Calculated properties

With rVV10, we obtain for F (C2/m) a volume of 14 Å³ per atom. With HSE06, we obtain for Sr2CaCoS6 (P21/c, No. 14) (treated as non-magnetic) a volume of 22 Å³ per atom. With HISS, we obtain for SrEu4Mg (P4/mmm, No. 123) a volume of 48 Å³ per atom. Calculations on TiW4 (I4/m, No. 87) with HISS yield a volume of 16 Å³ per atom.